First-principles data

[PBEsol] Fe7Mn3PdNi3 (P4mm) (remark: doubtful): N(E) within ~0.4 eV of EF = 1.026 states/eV per atom, spin polarization near the Fermi level = -15.08 %, Hill shear modulus = 119.7 GPa, Hill Young's modulus EH = 300.8 GPa, second-order elastic constant C11 = 444.1 GPa, second-order elastic constant C12 = 32.43 GPa
[revPBE0] SiI3 (R-3): calculated energy band gap = 4.76 eV
[r²SCAN] VSnS2Se2 (P-3m1) (remark: doubtful: it includes the strain energy of another functional's geometry): heat of formation = -0.64 eV/atom
[PBEsol] BaSrPb4O6 (No. 38): calculated energy band gap = 1.31 eV
[r²SCAN] MgPb3SnS5 (R3m): heat of formation = -0.78 eV/atom
[PBEsol] nickel trialuminide (No. 47), (010) plane strained biaxially by -0.8%: N(E) within ~0.2 eV of EF = 0.401 states/eV per atom, mean Fermi velocity ⟨vF⟩ = 7.359 10⁵ m/s, strain energy = 0.879 meV atom⁻¹, half-trace of the in-plane stress tensor (compression negative) = -1.541 GPa
[AM05] Ca3ZnO (No. 221) (remark: without LO-TO splitting): top zone-centre optical mode = 283 cm-1
[PBEsol] SrCaIr2O6 (No. 12): total magnetic moment per atom = 0.04 μB/atom